{"formula": "the first intermediate in the aqueous cleavage of the Si-Ge bond of Si(OH)3-Ge(SiH3)3 (a cluster model of SiGe) by HF2⁻", "case": "3 further explicit waters, etchant at 1 mol/L, associative path; at this point: adduct", "xc": "ωB97M-V/SMD//B3LYP-D4", "Si-Ge Wiberg bond order (bond to the leaving group)": 0.81, "intrinsic atomic orbital charge on the central Si [e]": 1.63, "intrinsic atomic orbital charge on the leaving Ge [e]": -0.39, "Si-F Wiberg bond order (new bond)": 0.46}
{"formula": "TS1 for Si–Ge bond cleavage in SiH2(GeH3)-GeH3 (SiGe cluster model) by aqueous HF2⁻", "case": "no further explicit waters, etchant at 1 mol/L, associative path; at this point: Si-F forms", "xc": "ωB97M-V/SMD//B3LYP-D4", "Si-Ge Wiberg bond order (bond to the leaving group)": 0.70, "intrinsic atomic orbital charge on the central Si [e]": 0.69, "intrinsic atomic orbital charge on the leaving Ge [e]": -0.05, "Si-F Wiberg bond order (forming bond)": 0.37}
{"formula": "the third transition state in the aqueous oxidation of the Si-Ge bond of SiH2(OH)-GeH3 (a cluster model of SiGe) by H2O2 with F⁻", "case": "3 further explicit waters, etchant at 1 mol/L, its parts already together, multistep oxidation; at this point: Ge-O forms, Si-Ge breaks, O-O breaks and H transfer", "xc": "ωB97M-V/SMD//B3LYP-D4", "Si-Ge Wiberg bond order (bond to the leaving group)": 0.62, "intrinsic atomic orbital charge on the central Si [e]": 1.09, "intrinsic atomic orbital charge on the leaving Ge [e]": 0.09}
{"formula": "second transition state in the aqueous cleavage of the Si-Ge bond of Si(OH)2-Ge on an edge of a ten-atom cage cut from silicon and capped with H, as on a (100) face, with Si elsewhere (a cluster model of SiGe) by HF2⁻", "case": "3 further explicit waters, etchant at 1 mol/L, associative path; at this point: Si-Ge breaks", "xc": "ωB97M-V/SMD//B3LYP-D4", "Si-Ge Wiberg bond order (bond to the leaving group)": 0.28, "intrinsic atomic orbital charge on the central Si [e]": 1.49, "intrinsic atomic orbital charge on the leaving Ge [e]": -0.43}
{"formula": "first intermediate on the reaction path for Si–Ge cleavage by HF2⁻(aq) in SiGe modeled as the Si(OH)3-Ge(GeH3)3 cluster", "case": "3 further explicit waters, etchant at 1 mol/L, associative path; at this point: adduct", "xc": "ωB97M-V/SMD//B3LYP-D4", "Si-Ge Wiberg bond order (bond to the leaving group)": 0.80, "intrinsic atomic orbital charge on the central Si [e]": 1.63, "intrinsic atomic orbital charge on the leaving Ge [e]": -0.24, "Si-F Wiberg bond order (new bond)": 0.41}
{"formula": "first transition state for oxidising the Si-Ge bond of the cluster Si(GeH3)(OH)2-GeH3 (modelling SiGe) with H2O2 in water", "case": "1 further explicit water, etchant at 1 mol/L, multistep oxidation; at this point: Si-O forms and 2 H transfers", "xc": "ωB97M-V/SMD//B3LYP-D4", "Si-Ge Wiberg bond order (bond to the leaving group)": 0.77, "intrinsic atomic orbital charge on the central Si [e]": 1.25, "intrinsic atomic orbital charge on the leaving Ge [e]": 0.03, "Si-O Wiberg bond order (forming bond)": 0.48}
{"formula": "first transition state in the aqueous oxidation of the Si-Ge bond of Si(OH)-Ge at a corner of a ten-atom cage cut from silicon and capped with H, as on a (111) face, with Si elsewhere (a cluster model of SiGe) by peracetic acid", "case": "3 further explicit waters, etchant at 1 mol/L, multistep oxidation; at this point: Si-O forms and H transfer", "xc": "ωB97M-V/SMD//B3LYP-D4", "Si-Ge Wiberg bond order (bond to the leaving group)": 0.81, "intrinsic atomic orbital charge on the central Si [e]": 0.69, "intrinsic atomic orbital charge on the leaving Ge [e]": -0.07, "Si-O Wiberg bond order (forming bond)": 0.22}
{"formula": "the second transition state in the aqueous cleavage of the Si-Ge bond of Si(GeH3)(OH)2-GeH3 (a cluster model of SiGe) by HF", "case": "4 further explicit waters, etchant at 1 mol/L, associative path; at this point: Si-Ge breaks", "xc": "ωB97M-V/SMD//B3LYP-D4", "Si-Ge Wiberg bond order (bond to the leaving group)": 0.29, "intrinsic atomic orbital charge on the central Si [e]": 1.50, "intrinsic atomic orbital charge on the leaving Ge [e]": -0.30}